Calculated properties

MgIn4ON4 [Imm2] was studied in r²SCAN+rVV10, where its volume equals 14.8 Å³ per atom.